H interstitial near the interface of pseudomorphic Al0.25Ga0.75N with GaN(0001), 2.5 Å into the GaN from interface 2, the N face, (000-1), of GaN against Al0.25Ga0.75N, bonded to 1 N at charge +1, bonded to 3 Ga at charge -1; HISS (remark: one site in one model; shallow levels aren't counted); thermodynamically stable charge state for E_F at the GaN valence band maximum 1 e; stable charge state at the CBM of GaN -1 e
N vacancy near the interface of SiO2 on the polar faces of GaN, 1.3 Å into the GaN from interface 1, the Ga face, (0001), of GaN against SiO2; TASK (remark: one site in one model; shallow levels aren't counted; the defect moves or rebonds away from this site; includes a wider rearrangement of the stack; its rebonding leaves an atom further out short of a bond); thermodynamically stable charge state for E_F at the GaN valence band maximum 3 e; stable charge state at the CBM of GaN -1 e
H interstitial near the interface of pseudomorphic Al0.5Ga0.5N with GaN(0001), 5.3 Å into the GaN from interface 1, the Ga face, (0001), of GaN against Al0.5Ga0.5N, bonded to 1 N at charge +1, bonded to 3 Ga at charge -1; HISS (remark: one site in one model; shallow levels aren't counted); thermodynamically stable charge state for E_F at the GaN valence band maximum 1 e; stable charge state at the CBM of GaN -1 e
interface-adjacent H interstitial in the Al2O3/GaN(0001) heterostructure, 1.3 Å into the GaN from interface 1, the Ga face, (0001), of GaN against Al2O3, bonded to 1 N at charge +1, bonded to 1 Ga at charge -1; DFT-HSE06 (remark: one site in one model; shallow levels aren't counted; its depth differs with its charge); thermodynamically stable charge state for E_F at the GaN valence band maximum 1 e; stable charge state at the CBM of GaN -1 e
interstitial H near Si3N4 on polar GaN faces, 2.5 Å into the amorphous Si3N4 from interface 2, the N face, (000-1), of GaN against Si3N4, bonded to 1 N at charge +1, bonded to 1 Si at charge -1; HISS (remark: one site in one model; shallow levels aren't counted; its depth differs with its charge); thermodynamically stable charge state for E_F at the GaN valence band maximum 1 e; stable charge state at the CBM of GaN -1 e
N dangling bond (backed by three Ga) with O in place of the N near the interface of Al2SiO5 on GaN(0001), 1.2 Å into the GaN from interface 2, the N face, (000-1), of GaN against Al2SiO5; DFT-r2SCAN (remark: one site in one model; shallow levels aren't counted); thermodynamically stable charge state for E_F at the GaN valence band maximum 1 e; stable charge state at the CBM of GaN 0.00 e
near-interface N-Ga3 dangling bond for HfO2 on GaN(0001), 1.2 Å into the GaN from interface 2, the N face, (000-1), of GaN against HfO2; TASK (remark: one site in one model; shallow levels aren't counted); thermodynamically stable charge state for E_F at the GaN valence band maximum 0.00 e; stable charge state at the CBM of GaN -1 e